DFT results

DFT (r2SCAN) gives an In atom (bonded to 5 O; 3.34 Å from the defect) at an O vacancy (charge 0; the missing O was bonded to 2 In and 2 Zn; nearest metals In at 1.4 Å, Zn at 1.8 Å, Zn at 2.6 Å, In at 2.6 Å and Zn at 3.1 Å) in amorphous mixed oxide of indium, gallium and zinc in the atomic proportions 5:1:3 (remark: not checked against measurements; a learned potential made the glass; with the core hole its sign may differ) an initial-state In 1s binding-energy shift (relative to its element's mean in the defect-free film) of -0.27 eV and an initial-state In 1s binding-energy shift (relative to the same atom without the defect) of 0.15 eV.
DFT (r2SCAN) gives an In atom (with a share of the trapped electrons; neighbours O at 2.27, 2.30, 2.35, 2.44 and 2.51 Å; H at 2.03 Å; nearest metal Ga at 2.73 Å; 1.74 Å from the defect) at an O vacancy holding one H (charge -1; as H on metal; the missing O was bonded to 2 In and 1 Ga; nearest metals Ga at 1.7 Å, In at 1.8 Å, In at 2.2 Å, Ga at 3.3 Å and Zn at 3.5 Å) in amorphous InGaZnO4 (cooled at 3 K/ps) (remark: not checked against measurements; a learned potential made the glass; it may ionize in a larger cell; metals trap two of the electrons, and in HSE06 such forms are almost never as stable as charge +1; without the cell's charged background, about 0.2 eV higher per unit of positive charge; with the core hole its sign may differ) an initial-state In 1s binding-energy shift (relative to its element's mean in the defect-free film) of 0.40 eV and an initial-state In 1s binding-energy shift (relative to the same atom without the defect) of 0.27 eV.
DFT (r2SCAN) predicts that an In atom (bonded to 6 O; 2.46 Å from the defect) at interstitial H (charge +1; as a hydroxyl; nearest metals In at 2.5 Å, Zn at 2.5 Å, Zn at 2.5 Å, Ga at 2.9 Å and In at 3.2 Å) in amorphous In-Ga-Zn oxide (In:Ga:Zn = 1:1:2) (remark: not checked against measurements; a learned potential made the glass; without the cell's charged background, about 0.2 eV higher per unit of positive charge; with the core hole its sign may differ) has an initial-state In 1s binding-energy shift (relative to its element's mean in the defect-free film) of 0.30 eV and an initial-state In 1s binding-energy shift (relative to the same atom without the defect) of 0.39 eV.
DFT (r2SCAN) predicts that an In atom (bonded to 6 O; 2.57 Å from the defect) at an O vacancy (charge +2; the missing O was bonded to 3 In and 1 Zn; nearest metals Zn at 1.7 Å, In at 2.6 Å, In at 2.7 Å, In at 2.8 Å and Zn at 3.2 Å) in In-Zn-O in the amorphous phase (In:Zn at. ratio 1:3) (remark: not checked against measurements; a learned potential made the glass; includes a lasting rearrangement of the glass; without the cell's charged background, about 0.2 eV higher per unit of positive charge; with the core hole its sign may differ) has an initial-state In 1s binding-energy shift (relative to its element's mean in the defect-free film) of 0.18 eV and an initial-state In 1s binding-energy shift (relative to the same atom without the defect) of 0.29 eV.
DFT (r2SCAN) predicts that an In atom (bonded to 5 O; 3.45 Å from the defect) at an O vacancy (charge 0; the missing O was bonded to 1 In and 2 Ga; nearest metals Ga at 1.6 Å, In at 1.7 Å, Ga at 2.4 Å, Zn at 2.6 Å and In at 3.4 Å) in amorphous mixed oxide of indium, gallium and zinc in the atomic proportions 3:1:1 (remark: not checked against measurements; a learned potential made the glass; with the core hole its sign may differ) has an initial-state In 1s binding-energy shift (relative to its element's mean in the defect-free film) of 0.43 eV and an initial-state In 1s binding-energy shift (relative to the same atom without the defect) of -0.03 eV.
DFT (r2SCAN) gives an In atom (bonded to 6 O; 3.53 Å from the defect) at an O vacancy (charge 0; the missing O was bonded to 1 In and 2 Ga; nearest metals Ga at 1.4 Å, In at 1.9 Å, Ga at 2.0 Å, In at 3.5 Å and In at 3.6 Å) in amorphous mixed oxide of indium, gallium and zinc in the atomic proportions 4:1:1 (remark: not checked against measurements; a learned potential made the glass; with the core hole its sign may differ) an initial-state In 1s binding-energy shift (relative to its element's mean in the defect-free film) of 0.72 eV and an initial-state In 1s binding-energy shift (relative to the same atom without the defect) of 0.13 eV.
DFT (r2SCAN) predicts that an In atom (bonded to 6 O; 3.99 Å from the defect) at an O vacancy holding one H (charge +1; as H on metal; the missing O was bonded to 3 In; nearest metals In at 2.0 Å, In at 2.3 Å, In at 2.4 Å, In at 3.1 Å and In at 3.6 Å) in amorphous mixed oxide of indium, gallium and zinc in the atomic proportions 10:1:1 (remark: not checked against measurements; a learned potential made the glass; without the cell's charged background, about 0.2 eV higher per unit of positive charge; with the core hole its sign may differ) has an initial-state In 1s binding-energy shift (relative to its element's mean in the defect-free film) of -0.12 eV and an initial-state In 1s binding-energy shift (relative to the same atom without the defect) of -0.10 eV.
DFT (r2SCAN) gives an In atom (neighbours O at 2.04, 2.06, 2.09 and 2.10 Å; nearest metal In at 3.29 Å; 2.84 Å from the defect) at interstitial H (charge +1; as a hydroxyl; nearest metals In at 2.7 Å, In at 2.8 Å, In at 3.1 Å, In at 3.2 Å and In at 3.2 Å) in amorphous In2O3 (remark: not checked against measurements; a learned potential made the glass; includes a lasting rearrangement of the glass; without the cell's charged background, about 0.2 eV higher per unit of positive charge; with the core hole its sign may differ) an initial-state In 1s binding-energy shift (relative to its element's mean in the defect-free film) of 0.81 eV and an initial-state In 1s binding-energy shift (relative to the same atom without the defect) of 0.48 eV.
DFT (r2SCAN) predicts that an In atom (bonded to 5 O; 2.68 Å from the defect) at interstitial H (charge -1; as a hydroxyl; nearest metals Zn at 2.6 Å, In at 2.7 Å, In at 2.7 Å, Zn at 2.9 Å and In at 2.9 Å) in amorphous mixed oxide of indium, gallium and zinc in the atomic proportions 2:1:2 (remark: not checked against measurements; a learned potential made the glass; it may ionize in a larger cell; metals trap two of the electrons, and in HSE06 such forms are almost never as stable as charge +1; without the cell's charged background, about 0.2 eV higher per unit of positive charge; with the core hole its sign may differ) has an initial-state In 1s binding-energy shift (relative to its element's mean in the defect-free film) of 0.01 eV and an initial-state In 1s binding-energy shift (relative to the same atom without the defect) of 0.04 eV.
DFT (r2SCAN) predicts that an In atom (bonded to 5 O; 3.47 Å from the defect) at interstitial H (charge -1; as a hydroxyl; nearest metals In at 2.2 Å, Zn at 2.4 Å, Zn at 2.5 Å, In at 2.5 Å and In at 2.9 Å) in amorphous mixed oxide of indium, gallium and zinc in the atomic proportions 5:1:6 (remark: not checked against measurements; a learned potential made the glass; metals trap two of the electrons, and in HSE06 such forms are almost never as stable as charge +1; includes a lasting rearrangement of the glass; without the cell's charged background, about 0.2 eV higher per unit of positive charge; with the core hole its sign may differ) has an initial-state In 1s binding-energy shift (relative to its element's mean in the defect-free film) of 0.32 eV and an initial-state In 1s binding-energy shift (relative to the same atom without the defect) of -0.01 eV.
DFT (r2SCAN) gives an In atom (bonded to 5 O; 3.49 Å from the defect) at an O vacancy (charge +2; the missing O was bonded to 4 In; nearest metals In at 2.1 Å, In at 2.2 Å, In at 2.6 Å, In at 2.9 Å and In at 3.5 Å) in amorphous In-Ga-Zn oxide (In:Ga:Zn = 2:1:1) (remark: not checked against measurements; a learned potential made the glass; without the cell's charged background, about 0.2 eV higher per unit of positive charge; with the core hole its sign may differ) an initial-state In 1s binding-energy shift (relative to its element's mean in the defect-free film) of 0.02 eV and an initial-state In 1s binding-energy shift (relative to the same atom without the defect) of 0.02 eV.
DFT (r2SCAN) gives an In atom (bonded to 5 O; 2.78 Å from the defect) at interstitial H (charge -1; as a hydroxyl; nearest metals In at 2.6 Å, Ga at 2.7 Å, In at 2.8 Å, In at 2.9 Å and In at 2.9 Å) in amorphous mixed oxide of indium, gallium and zinc in the atomic proportions 2:2:1 (remark: not checked against measurements; a learned potential made the glass; the structure isn't a minimum in HSE06; metals trap two of the electrons, and in HSE06 such forms are almost never as stable as charge +1; includes a lasting rearrangement of the glass; without the cell's charged background, about 0.2 eV higher per unit of positive charge; with the core hole its sign may differ) an initial-state In 1s binding-energy shift (relative to its element's mean in the defect-free film) of 0.53 eV and an initial-state In 1s binding-energy shift (relative to the same atom without the defect) of 0.05 eV.
DFT (r2SCAN) gives an In atom (bonded to 5 O; 3.77 Å from the defect) at an O vacancy holding one H (charge -1; as H on metal; the missing O was bonded to 3 In and 1 Ga; nearest metals Ga at 1.6 Å, In at 2.3 Å, In at 2.6 Å, In at 3.0 Å and In at 3.6 Å) in In-Ga-O in the amorphous phase (In:Ga at. ratio 3:1) (remark: not checked against measurements; a learned potential made the glass; it may ionize in a larger cell; metals trap two of the electrons, and in HSE06 such forms are almost never as stable as charge +1; without the cell's charged background, about 0.2 eV higher per unit of positive charge; with the core hole its sign may differ) an initial-state In 1s binding-energy shift (relative to its element's mean in the defect-free film) of -0.19 eV and an initial-state In 1s binding-energy shift (relative to the same atom without the defect) of -0.10 eV.
DFT (r2SCAN) gives an In atom (neighbours O at 2.02, 2.06, 2.08, 2.20 and 2.56 Å; nearest metal Ga at 3.33 Å) in amorphous mixed oxide of indium, gallium and zinc in the atomic proportions 1:4:1 (undefected host, quenched structure no. 1) (remark: not checked against measurements; a learned potential made the glass) an initial-state In 1s binding-energy shift (relative to its element's mean in the defect-free film) of 0.12 eV.
DFT (r2SCAN) predicts that an In atom (bonded to 5 O; to 6 O without the defect; 2.51 Å from the defect) (the higher in shift of 2 such) at an O vacancy (charge +2; the missing O was bonded to 3 In and 2 Zn; nearest metals In at 2.5 Å, In at 2.5 Å, Zn at 2.5 Å, In at 2.6 Å and Zn at 2.7 Å) in In-Zn-O in the amorphous phase (In:Zn at. ratio 1:5) (remark: not checked against measurements; a learned potential made the glass; without the cell's charged background, about 0.2 eV higher per unit of positive charge; with the core hole its sign may differ) has an initial-state In 1s binding-energy shift (relative to its element's mean in the defect-free film) of 0.29 eV and an initial-state In 1s binding-energy shift (relative to the same atom without the defect) of 0.48 eV.
DFT (r2SCAN) gives an In atom (bonded to 6 O; 2.66 Å from the defect) at an O vacancy holding two H (charge +2; as one H on metal and a hydroxyl; the missing O was bonded to 2 In, 1 Ga and 1 Zn; nearest metals Zn at 2.0 Å, Ga at 2.1 Å, In at 2.5 Å, In at 2.9 Å and Ga at 3.2 Å) in amorphous mixed oxide of indium, gallium and zinc in the atomic proportions 1:2:1 (remark: not checked against measurements; a learned potential made the glass; without the cell's charged background, about 0.2 eV higher per unit of positive charge; with the core hole its sign may differ) an initial-state In 1s binding-energy shift (relative to its element's mean in the defect-free film) of -0.23 eV and an initial-state In 1s binding-energy shift (relative to the same atom without the defect) of 0.72 eV.
DFT (r2SCAN) predicts that an In atom (bonded to 4 O; to 5 O without the defect; 2.64 Å from the defect) at an O vacancy (charge +2; the missing O was bonded to 2 In and 1 Zn; nearest metals In at 2.3 Å, In at 2.6 Å, Zn at 2.8 Å, Ga at 2.9 Å and Ga at 3.4 Å) in amorphous In-Ga-Zn oxide (In:Ga:Zn = 3:2:1) (remark: not checked against measurements; a learned potential made the glass; without the cell's charged background, about 0.2 eV higher per unit of positive charge; with the core hole its sign may differ) has an initial-state In 1s binding-energy shift (relative to its element's mean in the defect-free film) of 0.09 eV and an initial-state In 1s binding-energy shift (relative to the same atom without the defect) of 0.49 eV.
DFT (r2SCAN) gives an In atom (bonded to 5 O; 2.46 Å from the defect) at an O vacancy (charge +2; the missing O was bonded to 1 In, 1 Ga and 1 Zn; nearest metals Ga at 2.3 Å, Zn at 2.4 Å, In at 2.5 Å, Ga at 2.7 Å and Zn at 3.2 Å) in amorphous In-Ga-Zn oxide (In:Ga:Zn = 1:3:6) (remark: not checked against measurements; a learned potential made the glass; without the cell's charged background, about 0.2 eV higher per unit of positive charge; with the core hole its sign may differ) an initial-state In 1s binding-energy shift (relative to its element's mean in the defect-free film) of -0.26 eV and an initial-state In 1s binding-energy shift (relative to the same atom without the defect) of -0.17 eV.
DFT (r2SCAN) gives an In atom (bonded to 6 O; 2.69 Å from the defect) at interstitial H (charge -1; as H on metal; nearest metals Ga at 1.8 Å, In at 1.9 Å, In at 2.7 Å, Ga at 2.9 Å and Ga at 3.4 Å) in In-Ga-O in the amorphous phase (In:Ga at. ratio 1:2) (remark: not checked against measurements; a learned potential made the glass; usually not the lowest form at this charge; without the cell's charged background, about 0.2 eV higher per unit of positive charge; with the core hole its sign may differ) an initial-state In 1s binding-energy shift (relative to its element's mean in the defect-free film) of -0.68 eV and an initial-state In 1s binding-energy shift (relative to the same atom without the defect) of -0.09 eV.